First-principles data

Cs4SnS4 (P-43m, cubic) / DFT-LDA / lowest optical phonon at the zone centre (negative if imaginary): 35.26 cm⁻¹
HfAu2 (I4/mmm, tetragonal) / r2SCAN meta-GGA / lowest optical phonon at the zone centre (negative if imaginary): 93.20 cm⁻¹
WC-type tantalum mononitride, ε_biax = +1.2% in the (0001) plane / GGA-PBE / lowest optical phonon at the zone centre (negative if imaginary): 503.3 cm⁻¹
Zr3VC4 (Pm-3m, cubic) / PET-OMat-S (machine-learned potential) / lowest optical phonon at the zone centre (negative if imaginary): -56.73 cm⁻¹
ordered Sn0.25Si0.75 (R3m, rhombohedral) / GGA-PBEsol / lowest optical phonon at the zone centre (negative if imaginary): 72.36 cm⁻¹
K2LuCuI6 (Fm-3m, cubic) / PET-OMat-S (machine-learned potential) / lowest optical phonon at the zone centre (negative if imaginary): -33.87 cm⁻¹
ordered MgS0.6Te0.4 (R3m, rhombohedral) / PET-OMat-S (machine-learned potential) / lowest optical phonon at the zone centre (negative if imaginary): 28.31 cm⁻¹
Al2Sc2InGa2N7 (Imm2) / PET-OMAD-S (machine-learned potential) / lowest optical phonon at the zone centre (negative if imaginary): -160.7 cm⁻¹
CuAu-ordered Al0.5In0.5As, +1.6% axial strain along [110] at fixed cross-section / GGA-PBEsol / lowest optical phonon at the zone centre (negative if imaginary): 70.30 cm⁻¹
TaRe3S4Te4 (R3m) / PET-MAD-S 1.6 (machine-learned potential) / lowest optical phonon at the zone centre (negative if imaginary): 86.92 cm⁻¹
scandium tantalate (ScTaO4) (P2_1, monoclinic) / SevenNet-0+D3(BJ) (machine-learned potential) / lowest optical phonon at the zone centre (negative if imaginary): 105.5 cm⁻¹
SnSiGe (Cm, monoclinic), under biaxial strain of +1.6% in the (100) plane, other dimensions fixed / SevenNet-l3i5 (machine-learned potential) / lowest optical phonon at the zone centre (negative if imaginary): 64.95 cm⁻¹